With HSE06 hybrid DFT, we obtain for N3PSi (Pna2_1) a calculated E_g (direct) of 5.79 eV.
Calculations on O4SiV2 (Pnma) with r2SCAN+U yield a D_calc of 4.16 g cm⁻³.